Calculated properties

DFT (PBE) gives In₂AlPAs₂ in No. 8 (P = 4.5 GPa) a calculated min. direct gap of 1.151 eV.